crystal, symmetry, case, theory, remark, result
Ge, Fd-3m, "Ge PKA, single 13.1 eV recoil along [-1 -0.48 0.9] in a 144-atom cell at 0 K, 4-fold Ge coordination, launched 16° from the vector to a bonded neighbour, initial line of flight passing 0.7 Å from the Ge atom 2.4 Å ahead", r²SCAN molecular dynamics, -, PKA displacement at t = 668.45 fs 1.54 Å
the reaction Ru(C2H5)* + O* → Ru(CH3CH)* + OH* on Ru(0001), -, -, RPBE//rev-vdW-DF2, -, activation energy relative to the separately adsorbed reactants 1.66 eV
amorphous In2O3, -, "O atom (bonded to 4 In; 3.63 Å from the defect) at an O vacancy (charge +2; the missing O was bonded to 4 In; nearest metals In at 2.1 Å, In at 2.2 Å, In at 2.3 Å, In at 2.7 Å and In at 3.5 Å)", r2SCAN meta-GGA, "not checked against measurements; a learned potential made the glass; the structure isn't a minimum in HSE06; includes a lasting rearrangement of the glass; without the cell's charged background, about 0.2 eV higher per unit of positive charge; with the core hole its sign may differ", initial-state O 1s binding energy relative to the average for oxygen in the defect-free film -0.10 eV; change in the atom's initial-state O 1s binding energy on introducing the defect -0.11 eV
beta-Si3N4, P63/m, "migration of the P(N)–Vac(N) pair, path: the lowest for long-range travel along one line, charge +1", r2SCAN meta-GGA, a rival form or path lies close; not checked against measurements, "migration volume (positive if pressure raises the barrier) 2.0 Å³; slope of migration energy vs. tensile biaxial strain in the (001) plane -47 meV/%; smallest signed change in migration barrier per unit tensile strain over all orientations, uniaxial stress along [100] -151 meV/%; max. dE_m/dε over orientations (uniaxial stress ∥ [100], tensile ε > 0) 73 meV/%"
monoclinic ZrO2, P21/c, "Sc-for-Zr substitution, q = -1", r2SCAN meta-GGA, -, "average net Bader charge of 2 oxygen atoms at a distance of 2.1 Å from the defect centre -1.29 e; 2-atom average QTAIM charge for the lower-valued of 2 kinds of O site 2.2 Å from the defect centre -1.36 e; partial charge q from Bader analysis of one O atom 2.2 Å away from the defect center, the higher in signed value of 2 types there -1.29 e; average net Bader charge of 2 oxygen atoms at a distance of 2.3 Å from the defect centre -1.35 e; Zr Bader charge (one atom, 3.3 Å from the defect center) 2.65 e; average net Bader charge of 4 zirconium atoms at a distance of 3.4 Å from the defect centre 2.65 e"
wurtzite AlN co-doped with Zn on 8.33% of cation sites and O on 8.33% of anion sites, -, "zero pressure, one Al44Zn4N44O4 SQS", DFT (PBEsol), the same calculation in r2SCAN+rVV10 missed its lab check, kt2 (electromechanical coupling) 7.1 %
amorphous InGaZnO4 of low density (5.24 g/cm³), -, "Zn atom (bonded to 4 O; 3.47 Å from the defect) at an O vacancy (charge 0; the missing O was bonded to 1 Ga and 2 Zn; nearest metals Zn at 1.4 Å, Zn at 1.6 Å, Ga at 1.6 Å, Zn at 3.5 Å and Ga at 3.6 Å)", LAK on r²SCAN geometries, such values missed their lab check; a learned potential made the glass, ⁶⁷Zn NQCC (C_Q) -18.4 MHz
isolated neutral P–Tc atom pair, -, "ΔE = E_pair − ΣE_atom, lowest electronic state identified", scalar-relativistic r²SCAN, not checked against measurements, potential energy of interaction with the atoms 0.5 Å apart 1203.5 eV; potential energy of interaction with the atoms 0.6 Å apart 689.0 eV; potential energy of interaction with the atoms 0.7 Å apart 421.4 eV; potential energy of interaction with the atoms 0.8 Å apart 265.5 eV
gas-phase protonolysis TS for Ga(C2H5)3 + HCOOH → Ga(C2H5)2(HCOO) + C2H6, -, on the singlet potential energy surface, ωB97X-D3(BJ), -, incipient H–C bond distance 1.46 Å; Mayer bond order of the forming H-C bond 0.38
a free-standing (-201) film of 6 cation layers cut from β (C2/m) Ga2O3, -, "indexed on a 12.2 × 3.0 × 5.8 Å cell, 2×1 cell, with 6 H2O taken up on each face per 45 Å² cell", r²SCAN+rVV10, not checked against measurements, energy relative to the bulk β (C2/m) phase and free H2O at 0 K -272.1 meV per cation
monoclinic HfO2, P21/c, "H in an interstitial position neighboring a Zr-for-Hf substitution, spin magnetic moments of 1 and 0 μB in charge states 0 and -1, respectively, metastable in charge state -1", r2SCAN meta-GGA, one charge is never the lowest (negative U); one charge would lose its carrier to a band; from an extrapolated curve; such values missed their lab check, "reorganisation energy λ for q = -1, starting at the q = 0 equilibrium geometry 0.44 eV; Huang-Rhys parameter for charge state -1, from the relaxed geometry of charge state 0 9.4"
the gas-phase dissociative ionization e⁻ + CuHCl → CuCl + H⁺ + 2 e⁻, -, -, ωB97M-V//ωB97X-D3(BJ), not checked against measurements, 0 K thermochemical threshold energy 14.92 eV